Simulation summary

Compound & Space group & Case & Theory & Result \\
\hline
Zr2NiGeSi & C2/m & - & LDA & D(E) averaged from about 0.2 eV below to about 0.2 eV above EF 0.593 states/eV per atom \\
Al5GeRu4 & Cmmm, orthorhombic & - & rMS-RPBEl & D(E) averaged from about 0.2 eV below to about 0.2 eV above EF 0.207 states/eV per atom \\
Pt6Ta7 & R-3m, rhombohedral & uniaxial strain ∥ [11-20]: -1.5% & r2SCAN & D(E) averaged from about 0.4 eV below to about 0.4 eV above EF 0.647 states/eV per atom; strain energy 5.170 meV/atom; applied uniaxial stress (σ > 0 for tension) -6.697 GPa \\
In3S4 & Fd-3m, cubic & uniaxial strain ∥ [001]: +0.5% & PBEsol & D(E) averaged from about 0.4 eV below to about 0.4 eV above EF 0.326 states/eV per atom; strain energy 0.036 meV/atom; applied uniaxial stress (σ > 0 for tension) 0.132 GPa \\